Computed values

crystal & symmetry & system & method & remark & result \\
\hline
the reaction Ni(acac)2* → Ni(acac)* + acac* on Al/Ni-terminated NiAl(110) precovered with 7.3 CH3 per nm² & - & 1.64 nm² cell, acac: acetylacetonate & rev-vdW-DF2 & the layer rearranges into a higher form than its reference, and a lower one may exist; getting through the layer probably has a higher barrier; DFT didn't follow the whole path & Ni-O distance in the transition state (breaking bond) 2.07 Å; magnitude of the transition state's imaginary frequency (rigid slab) 64 cm-1; net Bader charge on the adsorbate in the transition state -1.19 e; zero-point correction to the forward barrier -0.08 eV \\
the gas-phase dissociative electron attachment e⁻ + Si(OMe)3(dmae) → Si(OMe)2(dmae) + OCH3⁻ & - & dmae: 2-dimethylaminoethoxo & ωB97M-V//ωB97X-D3(BJ) & not checked against measurements & thermochemical threshold energy at 0 K 3.72 eV \\
process NH2OH + Si(SiH3)4 → Si(ONH2)(SiH3)3 + SiH4 in the aqueous phase & - & 1 M in pure H2O, no dissociation, no explicit solvent waters & ωB97M-V/SMD//B3LYP-D4 & checked against only a few measurements & Gibbs energy of reaction at 25 °C -43.6 kJ/mol; electronic energy of reaction -34.3 kJ/mol \\
gaseous Y(OH)(OEt)2 & - & name: diethoxo(hydroxo)yttrium & ωB97X-D3(BJ) & - & shortest Y-O distance (center to ligand) 2.034 Å; longest Y-O distance (center to ligand) 2.040 Å; smallest O-Y-O angle 119 degrees; largest O-Y-O angle 120 degrees \\
SiCl4* → SiCl3* + Cl* on F-precovered, Si-terminated NbSi2(10-12) (16.3 F/nm²) & - & supercell area of 1.53 nm² & harmonic transition-state theory on r2SCAN+rVV10//rev-vdW-DF2 & the same calculation in rev-vdW-DF2 missed its lab check on clean surfaces' barriers; the surface itself rearranges; the layer rearranges into a lower form than its reference; the layer has a lower arrangement that the search missed; the barrier may be too high, as the path starts above the reactants' lowest state; counts from the reactant's rearranged layer; the top may be too high, as its layer is in a higher form than the reactant's; may include a further rebuilding of the surface; may be too fast, as any rise to the separated fragments isn't counted & log10 of the forward rate constant in s⁻¹ (200 °C) -26.0; log10 of the forward rate constant in s⁻¹ (300 °C) -19.5; log10 of the forward rate constant in s⁻¹ (400 °C) -14.9 \\
diamond (carbon) & - & Pt(C) defect, charge +1, spin 1/2, about C3v symmetry, nucleus: C with 4 C at 1.52 to 1.54 Å, 3.65 Å from the atom with the most spin, mean of 3 alike & r2SCAN on HSE06 geometries & in a test radical the isotropic part was over 25% off the all-electron value & isotropic ¹³C hyperfine coupling a 8.23 MHz; axial ¹³C hyperfine coupling b (A∥ = a + 2b) 1.31 MHz \\
CoSi (cobalt monosilicide) & P2_13 & randomly distributed N interstitials, concentration of 12.0 per 100 lattice sites, magnetic moments initialized parallel, no lattice vibrations, isotropic average, spin-up and spin-down channels conducting in parallel & PBEsol + Kubo-Greenwood & not checked against measurements; spin mixing could raise it; unreliable and perhaps mostly an artifact, as the method gives even the perfect crystal a sizable resistivity; the host has few or slow carriers, so it may be off severalfold; not fully relaxed & residual resistivity 342 μΩ cm; residual resistivity per defect concentration 29 μΩ cm per % of sites \\
otherwise clean Si0.5Ge0.5(001)-2×1 with its in-plane lattice constant fixed to that of Si (strain −2.0%) & - & reaction OH* → O* + H* (decomposition of an adsorbed fragment; the group's H moves to a surface Si atom that is two bonds from its site, and its O atom bonds to a surface Ge atom that is bonded to its site) at the two atoms of one dimer (Si-OH and Si-H), 2.36 nm² supercell & r2SCAN+rVV10 & one random arrangement of the alloy & zero-point correction to the activation barrier -0.15 eV; zero-point correction to the reaction energy -0.08 eV \\
aqueous reaction CH3C(O)OOH + Si(OH)3(Ge(SiH3)3) → CH3COOH + Si(OH)3(OGe(SiH3)3) & - & 1 M in pure H2O, no dissociation, no explicit solvent waters & LC-ωPBE-D3(BJ)/SMD//B3LYP-D4 & checked against only a few measurements & Gibbs energy of reaction at 25 °C -436.3 kJ/mol \\
amorphous In-Ga-Zn oxide (In:Ga:Zn = 1:4:1) & - & Ga atom (bonded to 4 O; 3.86 Å from the defect) at interstitial H (charge -1; as a hydroxyl; nearest metals Ga at 2.5 Å, In at 2.7 Å, In at 2.8 Å, In at 3.2 Å and Ga at 3.2 Å) & DFT (r2SCAN) & not checked against measurements; a learned potential made the glass; metals trap two of the electrons, and in HSE06 such forms are almost never as stable as charge +1; without the cell's charged background, about 0.2 eV higher per unit of positive charge; with the core hole its sign may differ & initial-state Ga 1s binding-energy shift (relative to its element's mean in the defect-free film) -0.37 eV; initial-state Ga 1s binding-energy shift (relative to the same atom without the defect) -0.11 eV \\
MoC & P-6m2 & dissolved Li, rich limits set by the pure elements or spontaneous vacancies, ignoring other compounds & DFT (r2SCAN) & not checked against measurements & equilibrium activation energy of diffusion as an interstitial, from its most stable site (Mo-rich) 3.96 eV; equilibrium activation energy of diffusion as an interstitial, from its most stable site (C-rich) 3.96 eV \\
tetragonal SrTiO3(001) with a SrO top layer, originally bare, after O-to-F substitution of 5.0 O per nm² at 2 F per replaced O & - & 1.21 nm² supercell & r2SCAN+rVV10 & a rebuilt layer, which a real surface needn't reach & shift of the vacuum level from the unmodified surface (against the potential deep in the slab) 2.04 eV \\
HfZrO4 & Pc & W on Hf's site, polar orthorhombic phase, Hf and Zr in alternate (001) planes, charge 0, spin 1, about C1 symmetry, nucleus: Hf with 7 O at 2.03 to 2.26 Å, 3.5 Å from the atom with the most spin & DD-PBE0 on HSE06 geometries & hardly checked against measurements for such a metal; the isotropic part lacks core polarization & isotropic ¹⁷⁷Hf hyperfine coupling a 7.01 MHz; axial ¹⁷⁷Hf hyperfine coupling b (A∥ = a + 2b) 0.32 MHz \\
monoclinic hafnium dioxide & P2_1/c & Ca(Hf)-W(Hf), charge -1, spin 1/2, about C1 symmetry, nucleus: O with 1 W at 1.90 Å, 1 Hf at 2.07 Å and 1 Ca at 2.38 Å, 1.9 Å from the atom with the most spin & PBEsol on HSE06 geometries & - & isotropic ¹⁷O hyperfine coupling a 2.59 MHz; axial ¹⁷O hyperfine coupling b (A∥ = a + 2b) -8.75 MHz; net spin on the atom (in its Voronoi cell) 0.062 electrons \\
hexagonal gallium(III) nitride & - & B(Ga)-Mn(Ga), charge 0, C1 symmetry, local vibrational mode: the 3rd highest of 9 & RPBE at r2SCAN's lattice & may lie within the host's longitudinal optical band & harmonic wavenumber 745 cm-1 \\
diamond cubic Si & Fd-3m & Se on Si's site next to interstitial H, charge 0, spin 1/2, about C3v symmetry, nucleus: Si with 3 Si at 2.34 to 2.35 Å and 1 Se at 2.45 Å, with the most spin, mean of 3 alike & DD-PBE0 on HSE06 geometries & the cell is far too small for this state & net spin on the atom (in its Voronoi cell) 0.077 electrons \\
aqueous conversion of [Te(C4H3O6)(OH)4]⁻ (octahedral, singlet, ligand bound by 2 alcohol O, protonated at carboxyl O) to [Te(C4H3O6)(OH)4]⁻ (octahedral, singlet, ligand bound by 1 alcohol O and 1 carboxyl O, protonated at alcohol O) & - & ligand, in any protonation state: L-tartrate & ωB97M-V/SMD//B3LYP-D4 with 12 explicit outer waters and a learned potential's vibrations & not checked against measurements; unsure by about 10 kJ/mol & standard Gibbs energy change at 25 °C 3.0 kJ/mol \\
N diffusion along the (21-31) twin boundary in hcp Ru & - & - & DFT-PBEsol & the same calculation in r2SCAN missed its lab check & segregation energy from its most stable site in bulk Ru (negative if bound) -1.74 eV \\
monoclinic gallia & - & Ca(Ga)-Fe(Ga), minimum-energy configuration at every charge state & DD-r2SCAN & the supercell may bias an open shell's anisotropy; not checked against measurements & lowest principal value of the elastic dipole (positive if it expands the crystal) (charge 0) 10.0 eV; middle principal value of the elastic dipole (positive if it expands the crystal) (charge 0) 14.9 eV; highest principal value of the elastic dipole (positive if it expands the crystal) (charge 0) 15.5 eV \\
PtAl2 & Fm-3m & fluorite-type structure, under a constant hydrostatic pressure of 4 GPa, in shear on (001) along [110], other stresses relaxed, stress and strain counted from the hydrostatic state & DFT (r2SCAN) & past the first instability in r2SCAN & shortest Al-Al distance (among the unstrained crystal's neighbours, at the highest stress) 2.66 Å; longest Al-Al distance (among the unstrained crystal's neighbours, at the highest stress) 3.61 Å; shortest Pt-Al distance (among the unstrained crystal's neighbours, at the highest stress) 2.47 Å; longest Pt-Al distance (among the unstrained crystal's neighbours, at the highest stress) 2.76 Å \\
RuO2 (ruthenium oxide) & P4_2/mnm & interstitial nitrogen diffusion, in its stable configuration N displaces O and occupies its site, at the highest-energy transition state for 3D diffusion, N coordinated by 2 O and 2 Ru & DFT (r2SCAN) & run without spin, though r2SCAN would give the crystal moments; rough, from a coarse k-mesh & relaxation volume 5.5 Å³ \\
pristine InP(110) & - & band of the Hf-P stretch of P bonded to Hf and three In (mixed with the symmetric Hf-Cl stretch of Cl bonded to Hf and In; motion of the slab's own bonds; one mode per cell) at the reacting site after the step HfCl4 → HfCl3* + Cl*, 1.5 nm² surface cell & rev-vdW-DF2 & the product may have lower forms & mean length of the stretching bonds 2.488 Å \\
self-trapped holes (a peroxide at charge +2) in amorphous Ga-Zn oxide (Ga:Zn = 1:5) & - & on atoms within a few Å of an O site at the VBM, initial O–Zn bond lengths 1.90, 1.98, 1.98 and 2.01 Å & hybrid DFT (HSE06) & a learned potential made the glass; not checked against measurements, and a related check on crystals missed; one site in one model & transition level below conduction band (+2/0) 1.72 eV; transition level above valence band (+2/0) 0.82 eV \\
amorphous-phase As2Se3 & - & one H2O molecule, transition state with closest guest–host pair H···Se at 2.32 Å, in one cell's bottleneck centred 1.99 Å from the nearest atom of the glass without the guest & r2SCAN+rVV10 & a learned potential made the glass; one of the path's saddles is unconfirmed, so the barrier may be too low; a lower path may be missing & Bader charge of the molecule -0.06 e; longest bond length in the molecule 0.975 Å; largest displacement of an atom of the glass 1.42 Å; strain energy of the glass 0.69 eV \\
α-cristobalite SiO2(101) with a single-silanol density of 4.9 nm⁻² & - & band of the bend of OH bonded to Si (mixed with the Si-O stretch of OH bonded to Si; 3 modes per cell) at the reacting site after the step Al-O-H* + HfCl4 → Al-O-HfCl3* + HCl (earlier: AlMe3 monomer binds at O-H and loses Me as CH4, then H2O replaces the grafted group's Me with OH, releasing CH4 (twice)), 1.6 nm² surface cell & r2SCAN+rVV10 & such values missed their lab check in r2SCAN+rVV10; the product may have lower forms & harmonic wavenumber of the band's lowest mode 863 cm-1; harmonic wavenumber of the band's highest mode 885 cm-1; harmonic wavenumber (as seen by a field normal to the surface) 882 cm-1; harmonic wavenumber (as seen by a field parallel to the surface) 876 cm-1 \\
zinc-blende ZnS(110), with one H2S for each top Zn, a third of them split into SH and H & - & loss peak (mostly the scissor of SH2 bonded to Zn) in the infrared difference spectrum (after less before, reacting groups only, field normal to the surface, 20 cm-1 line width) of the step S-H* + SiMe3(NMe2) → S-SiMe3* + HNMe2, 1.2 nm² cell & r2SCAN+rVV10 & the product may have lower forms & harmonic wavenumber 1164 cm-1 \\
formation of MoOBr4 and N2 from MoBr4 and N2O by gas-phase O-atom transfer & - & - & r2SCAN-D4//ωB97X-D3(BJ) & the same calculation in ωB97M-V missed its lab check on activation energies; spin-contaminated; a far lower saddle may exist & activation enthalpy at 298 K (from separated reactants, singlet path) 100.0 kJ/mol \\
(Ti_MoV_Te) pair in suspended monolayer 2H-MoTe2 & - & - & hybrid DFT (HSE06) & may be a broken-symmetry spin state; such sites, shapes and spins missed their lab check & net spin moment (charge -1) 1 μB \\
rutile TiO2 & P42/mnm & Ta on Ti's site, charge +1 & DFT (r2SCAN) & such values missed their lab check, which had only other elements & initial-state Ti 2p binding-energy shift from the perfect crystal (mean over 2 atoms 3.0 Å from the defect's centre) 0.01 eV; initial-state Ti 2p binding-energy shift from the perfect crystal (one atom 4.6 Å from the defect's centre) -0.03 eV \\
sinoite (disilicon dinitride oxide) & - & Ni(Si) defect, charge -2, spin 1, about C1 symmetry, nucleus: Si with 1 O at 1.65 Å and 3 N at 1.65 to 1.75 Å, 3.04 Å from the atom with the most spin & hybrid DFT (HSE06) & the isotropic part lacks core polarization & isotropic ²⁹Si hyperfine coupling a 2.00 MHz; axial ²⁹Si hyperfine coupling b (A∥ = a + 2b) 0.42 MHz \\
AlN(0001) surface precovered with 3/4 ML OH and 1/4 ML H2O atop Al, with 8.0 HCl per nm² then adsorbed & - & 1.00 nm² supercell & r2SCAN+rVV10 & a rebuilt layer, which a real surface needn't reach; the polar slab has an unscreened field; the starting surface has a lower form & mean Bader charge before the modification (lifted surface O bonded to 1 H of the added atoms) -1.42 e; mean Bader charge after the modification (lifted surface O bonded to 1 H of the added atoms) -1.28 e \\
amorphous In-Zn-O with In:Zn = 5:1 & - & O atom (neighbours In at 2.00 Å (which has 4 O), In at 2.03 Å (5 O), In at 2.19 Å (5 O); 3.04 Å from the defect) at an O vacancy (charge +2; the missing O was bonded to 1 In and 2 Zn; nearest metals In at 2.4 Å, Zn at 2.4 Å, Zn at 2.7 Å, In at 3.6 Å and In at 3.7 Å), broadening of 1 eV, energy axis shifted so the ZnO peak matches experiment & r2SCAN with half a core hole & not checked against measurements; a learned potential made the glass & peak cross-section of the O K-edge absorption (1st of 4 peaks) 0.91 Mb; peak cross-section of the O K-edge absorption (2nd of 4 peaks) 0.68 Mb; peak cross-section of the O K-edge absorption (3rd of 4 peaks) 0.65 Mb; peak cross-section of the O K-edge absorption (4th of 4 peaks) 0.46 Mb \\